DFT results

Within DFT (r2SCAN), YbGa2 (P63/mmc) is found to have an avg. Bader vol. (Yb) of 16.6 Å³ and an avg. Bader vol. (Ga) of 21.9 Å³.
Within r2SCAN+rVV10, monoclinic In2ZrI4Cl2 (No. 12) is found to have an avg. Bader vol. (In) of 32.8 Å³, an avg. Bader vol. (Zr) of 13.2 Å³, an avg. Bader vol. (I) of 43.7 Å³ and an avg. Bader vol. (Cl) of 30.3 Å³.
Within DFT (r2SCAN), tetragonal BaZrPt (No. 129) is found to have an avg. Bader vol. (Ba) of 31.3 Å³, an avg. Bader vol. (Zr) of 17.0 Å³ and an avg. Bader vol. (Pt) of 38.2 Å³.
tetragonal Sc5Si3 (No. 140) was studied in DFT (r2SCAN), where its avg. Bader vol. (Sc) equals 12.7 Å³ and its avg. Bader vol. (Si) equals 30.0 Å³.
Sc6AsSe3S2 (C2/m) was studied in DFT (r2SCAN), where its avg. Bader vol. (Sc) equals 11.2 Å³, its avg. Bader vol. (As) equals 29.0 Å³, its avg. Bader vol. (Se) equals 29.2 Å³ and its avg. Bader vol. (S) equals 25.2 Å³.
KLiCeSe3 (P21/m) was studied in r2SCAN+rVV10, where its avg. Bader vol. (K) equals 22.1 Å³, its avg. Bader vol. (Li) equals 3.6 Å³, its avg. Bader vol. (Ce) equals 19.7 Å³ and its avg. Bader vol. (Se) equals 40.4 Å³.
Within r2SCAN+rVV10, monoclinic C4H6O6 (No. 4) is found to have an avg. Bader vol. (C) of 5.3 Å³, an avg. Bader vol. (H) of 3.0 Å³ and an avg. Bader vol. (O) of 15.5 Å³.
Ruddlesden–Popper Ba3Zr2O7 was studied in DFT (r2SCAN), where its avg. Bader vol. (Ba) equals 23.7 Å³, its avg. Bader vol. (Zr) equals 9.8 Å³ and its avg. Bader vol. (O) equals 14.6 Å³.
Within r2SCAN+rVV10, C8H12Ag2FeN4O2S2 (P21/c) is found to have an avg. Bader vol. (S) of 15.5 Å³.
Within DFT (r2SCAN), orthorhombic BaPdAl4 (No. 63) is found to have an avg. Bader vol. (Ba) of 24.8 Å³, an avg. Bader vol. (Pd) of 32.2 Å³ and an avg. Bader vol. (Al) of 17.7 Å³.
Within r2SCAN+rVV10, monoclinic C10H9Br4N3Pt (No. 11) is found to have an avg. Bader vol. (Pt) of 14.9 Å³, an avg. Bader vol. (C) of 9.9 Å³, an avg. Bader vol. (N) of 12.1 Å³, an avg. Bader vol. (H) of 5.6 Å³ and an avg. Bader vol. (Br) of 35.2 Å³.
Within r2SCAN+rVV10, monoclinic GeP is found to have an avg. Bader vol. (Ge) of 17.6 Å³ and an avg. Bader vol. (P) of 25.2 Å³.